DFT results

crystal & symmetry & system & method & remark & energy of substitution [eV] \\
\hline
Pd$_5$S$_2$ & P$\bar{1}$ & Cu dopant on a Pd site (Cu$_\text{Pd}$) (10-fold site), substituted fraction x = 1/20 & PET-OMat-S (machine-learned potential) & - & 0.14 \\
gallium(II) sulfide (GaS) & R$\bar{3}$m & Ni dopant on a S site (Ni$_\text{S}$), substituted fraction x = 1/14 & r2SCAN+rVV10 & - & 3.52 \\
NbTe4 & C2/c & Hf substituting for Nb, 1 in 6 & r2SCAN meta-GGA & doubtful: it includes the strain energy of another functional's geometry & -1.21 \\
beta-CuCNS & R3m & In substituting for Cu, 1 in 8 & AM05 & doubtful: it includes the strain energy of another functional's geometry & 0.69 \\
BaAu2SnS4 & C2221 & In substituting for Sn, 1 in 4 & HSE06 hybrid DFT & doubtful: it includes the strain energy of another functional's geometry & 0.62 \\
CrCoGe & P6$_3$/mmc & Al dopant on a Ge site (Al$_\text{Ge}$), substituted fraction x = 1/12 & DFT (PBEsol) & - & 0.16 \\
Mg$_3$Ga$_2$SnO$_8$ & Cm & Al dopant on a Mg site (Al$_\text{Mg}$) (site 1 of 3), substituted fraction x = 1/6 & PET-OMat-S (machine-learned potential) & - & -0.50 \\
Ca2AgZn2P3 & P63/mmc & S substituting for P (4-fold site), 1 in 18 & DFT-LDA & doubtful: it includes the strain energy of another functional's geometry & -0.35 \\
In5GaSb6 & Cm & Bi substituting for Sb (site 4 of 6), 1 in 18 & r2SCAN meta-GGA & - & 0.38 \\
BaCu$_2$Si & R$\bar{3}$m & Ni dopant on a Cu site (Ni$_\text{Cu}$), substituted fraction x = 1/16 & MACE-MPA-0 (machine-learned potential) & - & -0.24 \\
La$_3$BiO$_7$ & Cmcm & Lu dopant on a La site (Lu$_\text{La}$) (7-fold site), substituted fraction x = 1/12 & r2SCAN+D3(BJ) & doubtful: it includes the strain energy of another functional's geometry & -0.13 \\
TiNbCo8Cu2 & Cm & Pd substituting for Cu (next to 12 Co, 3 Cu and 1 Nb), 1 in 6 & MACE-MPA-0 (machine-learned potential) & - & -0.63 \\
Bi$_4$Sb$_2$Se$_4$Te$_5$ & P1 & Pb dopant on a Sb site (Pb$_\text{Sb}$) (next to 4 Se and 2 Te), substituted fraction x = 1/4 & rVV10 & - & -0.30 \\
Rb$_2$Pt$_3$Se$_4$ & Fmmm & Ba dopant on a Rb site (Ba$_\text{Rb}$), substituted fraction x = 1/8 & DFT (PBEsol) & - & -0.42 \\
kesterite CZGS & - & Mn dopant on a Cu site (Mn$_\text{Cu}$) (site 1 of 2), substituted fraction x = 1/8 & SCAN+rVV10 & doubtful: it includes the strain energy of another functional's geometry & 0.07 \\
ScHfN$_2$ & P6$_3$/mmc & O dopant on a N site (O$_\text{N}$), substituted fraction x = 1/16 & HSE06 hybrid DFT & - & -1.57 \\
Au3In4Sb2 & P3m1 & Zn substituting for Au (next to 7 In and 1 Sb), 1 in 12 & MACE-MPA-0 (machine-learned potential) & - & 0.76 \\
pyrite-type lead(IV) oxide & - & Sc dopant on a Pb site (Sc$_\text{Pb}$), substituted fraction x = 1/8 & r2SCAN meta-GGA & - & -5.22 \\
B2 CoFe & Pm$\bar{3}$m & Ge dopant on a Co site (Ge$_\text{Co}$), substituted fraction x = 1/16 & DFT (PBEsol) & - & 0.17 \\
Ti$_2$InN MAX phase & - & Sn dopant on an In site (Sn$_\text{In}$), substituted fraction x = 1/8 & DFT-LDA & doubtful: it includes the strain energy of another functional's geometry & -0.04 \\
Ag2CO3 & P21/m & Au substituting for Ag, 1 in 12 & HSE06 hybrid DFT & doubtful: it includes the strain energy of another functional's geometry & 0.61 \\
gamma′-TaCo$_3$ & - & Ag dopant on a Co site (Ag$_\text{Co}$), substituted fraction x = 1/24 & optB86b-vdW & doubtful: it includes the strain energy of another functional's geometry & 1.70 \\
hafnon (hafnium orthosilicate) & - & Na dopant on a Hf site (Na$_\text{Hf}$), substituted fraction x = 1/6 & TM & - & 12.80 \\
hexagonal Mn$_3$Sn & P6$_3$/mmc & In dopant on a Sn site (In$_\text{Sn}$), substituted fraction x = 1/6 & DFT (PBEsol) & - & 0.74 \\